Simulation summary

We ran r2SCAN on Fe4Pt in I4/m, #87 and found that its bulk elastic modulus is 197 GPa.